{"compound": "Cu(111) (clean surface)", "system": "reaction Ir(MeCp)(chd) → C12H14Ir* + H* (by C-H scission; Ir(MeCp)(chd) = (1,3-cyclohexadiene)(methylcyclopentadienyl)iridium), 0.88 nm² of surface per supercell", "method": "r²SCAN+rVV10", "Bader partial charge on the reacting Cu atom in the transition-state structure [e]": 0.18, "Bader partial charge on the reacting C atom in the transition-state structure [e]": -0.29, "Bader partial charge on the reacting H atom in the transition-state structure [e]": -0.08}